- free-standing GaS monolayer with an Ga adatom: dielectric-dependent range-separated hybrid r2SCAN (remark: such values missed their lab check) charge-state transition level (+1/0) referenced to the VBM 3.04 eV, donor ionization energy (+1/0) 1.26 eV, defect level ε(+1/0) with respect to the vacuum level -4.30 eV, acceptor ionization energy (0/-1) 3.12 eV, charge-state transition level (0/-1) under the CBM 1.17 eV, defect level ε(0/-1) with respect to the vacuum level -4.21 eV
- substitutional defect Ga_Sn in an unsupported 1T-SnS2 sheet one monolayer thick: rev-vdW-DF2 (remark: one charge is never the lowest in HSE06 (negative U); its spin or shape changed in this method; such values missed their lab check) charge-state transition level (+1/0) referenced to the VBM 0.80 eV, donor ionization energy (+1/0) 0.69 eV, defect level ε(+1/0) with respect to the vacuum level -6.15 eV, acceptor ionization energy (0/-1) 0.45 eV, charge-state transition level (0/-1) under the CBM 1.04 eV, defect level ε(0/-1) with respect to the vacuum level -6.50 eV
- ZB GaAs, boron-vacancy pair (B_Ga–V_As), ground-state structure at each charge state q: r²SCAN (remark: one charge would lose its carrier to a band) charge-state transition level (+3/+1) referenced to the VBM -0.13 eV, linear pressure coefficient of ε(+3/+1) − E_VBM -98 meV/GPa, pressure derivative of the (+3/+1) level depth below the conduction-band minimum 209 meV/GPa
- wurtzite GaN, fluorine-vacancy pair (F_N–V_Ga), spin-polarized, total moment 2 μB at charge state +1 and 1 μB at charge state 0: DD-r2SCAN (remark: the spin is unsure) charge-state transition level (+1/0) referenced to the VBM 1.40 eV, donor ionization energy (+1/0) 2.29 eV
- isolated Au adatom on an unsupported 1T-ZrS2 monolayer: r2SCAN+rVV10 + spin-orbit coupling (remark: depends on the cell's size; such values missed their lab check) acceptor ionization energy (0/-1) 1.60 eV, charge-state transition level (0/-1) under the CBM -0.11 eV, defect level ε(0/-1) with respect to the vacuum level -5.15 eV
- monoclinic HfZrO4 (Pc), aluminum-carbon pair (Al_Zr–C_O), chemically ordered alloy, most stable configuration at every charge state: DD-r2SCAN (remark: the pair may not be bound; its two charges lie on unlike sites or axes; not checked against measurements) charge-state transition level (0/-3) referenced to the VBM 4.05 eV, linear pressure coefficient of ε(0/-3) − E_VBM 8 meV/GPa, pressure derivative of the (0/-3) level depth below the conduction-band minimum 6 meV/GPa
- Au on W's site in free-standing monolayer 2H-WSe2: HSE (remark: such values missed their lab check) charge-state transition level (-1/-2) referenced to the VBM 2.24 eV, charge-state transition level (-1/-2) under the CBM -0.16 eV, defect level ε(-1/-2) with respect to the vacuum level -3.24 eV
- amorphous Al2O3 with one added Ni atom, energetically preferred site of each cell, arithmetic mean over cells: PBEsol on r2SCAN geometries (remark: not checked against measurements; a learned potential made the glass; this method may prefer other sites) charge-state transition level (+2/+1) referenced to the VBM 1.37 eV
- 3C-GaP, silicon at an interstitial site (Si_i): DD-RSH-CAM (remark: a lower state may be missing; the guest may have taken a host atom's site; a charge may not be stable; this method missed its lab check) acceptor ionization energy (0/-1) 1.76 eV, charge-state transition level (0/-1) under the CBM 0.55 eV, charge-state transition level (-1/-2) referenced to the VBM 1.81 eV, charge-state transition level (-1/-2) under the CBM 0.50 eV
- rutile MgF2 (P42/mnm), yttrium replacing magnesium (Y_Mg): HSE (remark: the host's gap may be too narrow; this method missed its lab check) charge-state transition level (+1/0) referenced to the VBM 8.75 eV, donor ionization energy (+1/0) 0.71 eV
- bixbyite Sc2O3, phosphorus replacing scandium (P_Sc), lattice site of multiplicity 8 and Wyckoff letter a, bonded to 6 O, bond lengths averaging 2.12 Å: HSE (remark: the host's gap may be too narrow) charge-state transition level (+2/0) referenced to the VBM 3.56 eV, charge-state transition level (+2/0) under the CBM 2.15 eV
- tetragonal BaTiO3, iron replacing titanium (Fe_Ti): r2SCAN with HSE06 band edges (remark: the perfect host is probably unstable at 0 K; less sure for a partly filled d or f shell; a charge may not be stable; the host's gap is unsure; this method missed its lab check) charge-state transition level (+1/0) referenced to the VBM 1.13 eV, donor ionization energy (+1/0) 2.17 eV, acceptor ionization energy (0/-1) 1.16 eV, charge-state transition level (0/-1) under the CBM 2.15 eV
- Pb2ZrTiO6 (R3m), interstitial As: r2SCAN with HSE06 band edges (remark: a lower state may be missing; a charge may not be stable; the host's gap is unsure) charge-state transition level (+3/+2) referenced to the VBM 2.33 eV, charge-state transition level (+3/+2) under the CBM 1.54 eV, charge-state transition level (+2/+1) referenced to the VBM 2.49 eV, charge-state transition level (+2/+1) under the CBM 1.39 eV
- Ge-for-Sn substitution in suspended single-layer SnS with puckered (phosphorene-like) structure: HSE (remark: one charge is never the lowest in HSE06 (negative U); an unsure charge correction; such values missed their lab check) charge-state transition level (+2/+1) referenced to the VBM 0.28 eV, charge-state transition level (+2/+1) under the CBM 1.95 eV, defect level ε(+2/+1) with respect to the vacuum level -4.93 eV
- m-HfO2, titanium replacing hafnium (Ti_Hf), spin-polarized, total moment 0 μB at charge state 0 and 1 μB at charge state -1: DD-r2SCAN acceptor ionization energy (0/-1) 4.05 eV, charge-state transition level (0/-1) under the CBM 2.53 eV
- 4H-SiC, tungsten at an interstitial site (W_i), ground-state structure at each charge state q: HSE (remark: not checked against measurements) charge-state transition level (+1/0) referenced to the VBM 1.90 eV, linear pressure coefficient of ε(+1/0) − E_VBM -2 meV/GPa, pressure derivative of the (+1/0) level depth below the conduction-band minimum 5 meV/GPa
- Fe on W's site beside a vacancy of S in free-standing monolayer 2H-WS2: HSE (remark: such values missed their lab check) charge-state transition level (-1/-2) referenced to the VBM 2.41 eV, charge-state transition level (-1/-2) under the CBM -0.05 eV, defect level ε(-1/-2) with respect to the vacuum level -3.70 eV
- γ-InSe (R3m), interstitial As: DD-RSH-CAM (remark: a lower state may be missing; this method missed its lab check) charge-state transition level (+1/0) referenced to the VBM 0.54 eV, donor ionization energy (+1/0) 0.90 eV, acceptor ionization energy (0/-1) 0.95 eV, charge-state transition level (0/-1) under the CBM 0.49 eV
- an adatom of Se on free-standing monolayer 2H-MoTe2: r2SCAN+rVV10 + spin-orbit coupling (remark: such values missed their lab check) acceptor ionization energy (0/-1) 1.25 eV, charge-state transition level (0/-1) under the CBM -0.21 eV, defect level ε(0/-1) with respect to the vacuum level -3.69 eV
- amorphous Si3N4 with one added Be atom, energetically preferred site of each cell, arithmetic mean over cells: r2SCAN+rVV10 on r2SCAN geometries (remark: not checked against measurements; a learned potential made the glass; the guest binds to a flaw of the glass in some cells) charge-state transition level (+2/0) referenced to the VBM 1.54 eV
- bixbyite Dy2O3, sulfur replacing oxygen (S_O): HSE (remark: the host's gap may be too narrow; 4f levels left out) charge-state transition level (+4/+2) referenced to the VBM 0.98 eV, charge-state transition level (+4/+2) under the CBM 4.49 eV, charge-state transition level (+2/0) referenced to the VBM 1.70 eV, charge-state transition level (+2/0) under the CBM 3.77 eV, acceptor ionization energy (0/-1) 5.18 eV, charge-state transition level (0/-1) under the CBM 0.29 eV
- diamond cubic Si (Fd-3m), boron-gallium pair (B_Si–Ga_Si), ground-state structure at each charge state q: HSE (remark: the pair may not be bound) charge-state transition level (-1/-2) referenced to the VBM 0.43 eV, linear pressure coefficient of ε(-1/-2) − E_VBM -9 meV/GPa, pressure derivative of the (-1/-2) level depth below the conduction-band minimum -8 meV/GPa
- wurtzite ZnO, iron replacing zinc (Fe_Zn), ground-state structure at each charge state q: HSE (remark: not checked against measurements) charge-state transition level (+1/0) referenced to the VBM 2.49 eV, linear pressure coefficient of ε(+1/0) − E_VBM -4 meV/GPa, pressure derivative of the (+1/0) level depth below the conduction-band minimum 20 meV/GPa [lab value: ZnO (P63mc): defect level below the conduction band 0.2 eV (for Fe, donor, Fe on Zn site, E2 level, apparent energy lowered by electric field, DLTS)]
- substrate-free 1L 2H-MoS2 with one Cl adatom: r2SCAN+rVV10 + spin-orbit coupling (remark: such values missed their lab check) charge-state transition level (+1/0) referenced to the VBM 0.25 eV, donor ionization energy (+1/0) 1.48 eV, defect level ε(+1/0) with respect to the vacuum level -5.88 eV, acceptor ionization energy (0/-1) 1.14 eV, charge-state transition level (0/-1) under the CBM 0.58 eV, defect level ε(0/-1) with respect to the vacuum level -4.98 eV
- zincblende SiGe (F-43m), nickel replacing silicon (Ni_Si), alloy with ordered site occupancy, spin-only moment 1 μ_B at charge state +1, 2 μ_B at charge state 0: HISS (remark: the same atoms are lower as another defect; the spin is unsure; this method missed its lab check) charge-state transition level (+1/0) referenced to the VBM 0.07 eV, donor ionization energy (+1/0) 1.28 eV
- tetragonal rutile SnO2, molybdenum replacing tin (Mo_Sn): G₀W₀@r2SCAN + r2SCAN relaxation energies (remark: less sure for a partly filled d or f shell; the host's gap may be too narrow; not converged with the cell's size; not checked against measurements) charge-state transition level (+2/+1) referenced to the VBM 1.38 eV
- rhombohedral ZnInGaO4 (R3m), bismuth replacing zinc (Bi_Zn): G₀W₀@r2SCAN + r2SCAN relaxation energies (remark: spin-orbit coupling matters here, and is left out; an unsure finite-size correction; the host's gap may be too narrow; not converged with the cell's size; not checked against measurements) charge-state transition level (+3/+2) referenced to the VBM 0.93 eV
- corundum (Al2O3), silver replacing aluminum (Ag_Al), ground-state structure at each charge state q: r²SCAN (remark: not checked against measurements) acceptor ionization energy (0/-1) 2.40 eV, linear pressure coefficient of ε(0/-1) − E_VBM 15 meV/GPa, pressure derivative of the (0/-1) level depth below the conduction-band minimum 35 meV/GPa
- monoclinic ScAl7N8 (Cm), chlorine at an interstitial site (Cl_i), ordered phase of the alloy: G₀W₀@r2SCAN + r2SCAN relaxation energies (remark: a lower state may be missing; not converged with the cell's size; a charge may not be stable; the host's gap may be too narrow; not checked against measurements) charge-state transition level (+1/0) referenced to the VBM 2.61 eV
- zinc-blende InP (F-43m), interstitial Ta: HSE06 + a hydrogenic model with r2SCAN's band mass (remark: a lower state may be missing; spin-orbit coupling matters here, and is left out; less sure for a partly filled d or f shell; this method missed its lab check) charge-state transition level (+1/0) referenced to the VBM 1.42 eV, donor ionization energy (+1/0) 0.00 eV
- α-Si3N4, manganese replacing silicon (Mn_Si), Wyckoff 6c, CN = 4 (N), d_avg = 1.74 Å: r2SCAN with HSE06 band edges (remark: less sure for a partly filled d or f shell; the host's gap may be too narrow; this method missed its lab check) charge-state transition level (+1/0) referenced to the VBM 1.42 eV, donor ionization energy (+1/0) 4.71 eV, acceptor ionization energy (0/-1) 2.40 eV, charge-state transition level (0/-1) under the CBM 3.73 eV, charge-state transition level (-1/-2) referenced to the VBM 3.71 eV, charge-state transition level (-1/-2) under the CBM 2.42 eV
- monoclinic As2Se3 (C2/m), oxygen at an interstitial site (O_i): r2SCAN+rVV10 with HSE06 band edges (remark: a lower state may be missing; this method missed its lab check) charge-state transition level (0/-2) referenced to the VBM 0.58 eV, charge-state transition level (0/-2) under the CBM 0.48 eV